Computed values

1. GePt$_2$Sr$_2$ [No. 15]: r2SCAN reflectance (450 nm) 46 %, reflectance (550 nm) 51 %, reflectance (633 nm) 54 %, reflectance (650 nm) 54 %
2. Ag$_2$Al$_2$In [No. 127]: r2SCAN reflectance (450 nm) 80 %, reflectance (550 nm) 79 %, reflectance (633 nm) 77 %, reflectance (650 nm) 77 %
3. PtYZn$_3$ [No. 11]: r2SCAN reflectance (450 nm) 56 %, reflectance (550 nm) 63 %, reflectance (633 nm) 65 %, reflectance (650 nm) 65 %
4. Cu$_4$MgPd$_5$ [No. 123]: r2SCAN reflectance (450 nm) 56 %, reflectance (550 nm) 61 %, reflectance (633 nm) 64 %, reflectance (650 nm) 64 %
5. La$_8$MgZn$_2$ [No. 12]: r2SCAN reflectance (450 nm) 67 %, reflectance (550 nm) 69 %, reflectance (633 nm) 69 %, reflectance (650 nm) 68 %
6. Rh$_2$Th [No. 194]: r2SCAN reflectance (450 nm) 56 %, reflectance (550 nm) 54 %, reflectance (633 nm) 57 %, reflectance (650 nm) 57 %
7. Ge$_3$Sc$_5$ [No. 193]: r2SCAN reflectance (450 nm) 46 %, reflectance (550 nm) 52 %, reflectance (633 nm) 51 %, reflectance (650 nm) 51 %
8. Pd$_4$Ti$_4$Zn [No. 139]: r2SCAN reflectance (450 nm) 53 %, reflectance (550 nm) 52 %, reflectance (633 nm) 52 %, reflectance (650 nm) 52 %